{"formula": "Re2W3B4C3", "sg": "#156", "xc": "r2SCAN", "bulk modulus B0 [GPa]": 379}
{"formula": "Ru3Ir", "sg": "Pm-3m", "xc": "r2SCAN", "bulk modulus B0 [GPa]": 348}
{"formula": "CoNi5LiO8", "sg": "#71", "xc": "r2SCAN+U", "bulk modulus B0 [GPa]": 175}
{"formula": "BiPt4Sc4Sb3", "sg": "#215", "xc": "r2SCAN", "bulk modulus B0 [GPa]": 120}
{"formula": "RuBaF6", "sg": "#148", "xc": "r2SCAN", "bulk modulus B0 [GPa]": 42}
{"formula": "CoRhBi3", "sg": "Cmmm", "xc": "LDA", "bulk modulus B0 [GPa]": 63}
{"formula": "SiP2O7 (silicon diphosphate)", "sg": "#2", "xc": "r2SCAN", "bulk modulus B0 [GPa]": 121}
{"formula": "Cr3Mo3N5", "sg": "Cm", "xc": "r2SCAN", "bulk modulus B0 [GPa]": 301}
{"formula": "FeLi2O3", "sg": "#36", "xc": "r2SCAN+U", "bulk modulus B0 [GPa]": 74}
{"formula": "Re3Mo5O24", "sg": "#1", "xc": "r2SCAN+U", "bulk modulus B0 [GPa]": 44}
{"formula": "Re2Ni2Cu3O12", "sg": "#201", "xc": "r2SCAN+U", "bulk modulus B0 [GPa]": 181}
{"formula": "Hf3O4H4", "sg": "P2/c", "xc": "r2SCAN", "bulk modulus B0 [GPa]": 208}
{"formula": "VMnSrO5", "sg": "#15", "xc": "r2SCAN+U", "bulk modulus B0 [GPa]": 99}
{"formula": "PdFeSi", "sg": "#62", "xc": "r2SCAN", "bulk modulus B0 [GPa]": 173}
{"formula": "Co4Al3Ge", "sg": "Im-3m", "xc": "r2SCAN", "bulk modulus B0 [GPa]": 189}
{"formula": "Nb2V10Au3Hg", "sg": "Fmm2", "xc": "r2SCAN", "bulk modulus B0 [GPa]": 155}
{"formula": "CuMnC2O6", "sg": "#14", "xc": "r2SCAN+U", "bulk modulus B0 [GPa]": 108}
{"formula": "WCrMn2O6", "sg": "#1", "xc": "r2SCAN+U", "bulk modulus B0 [GPa]": 163}
{"formula": "ordered Hf0.5Ti0.5Fe2", "sg": "#216", "xc": "r2SCAN", "bulk modulus B0 [GPa]": 151}
{"formula": "Sc2HPO", "sg": "#156", "xc": "r2SCAN+D4", "bulk modulus B0 [GPa]": 127}
{"formula": "Sc4Mn2CH", "sg": "Fd-3m", "xc": "r2SCAN", "bulk modulus B0 [GPa]": 83}
{"formula": "BeMg4Si5F30", "sg": "#148", "xc": "r2SCAN", "bulk modulus B0 [GPa]": 41}
{"formula": "Cs2BaI4", "sg": "I-42d", "xc": "r2SCAN", "bulk modulus B0 [GPa]": 14}
{"formula": "B2As", "sg": "#12", "xc": "r2SCAN", "bulk modulus B0 [GPa]": 53}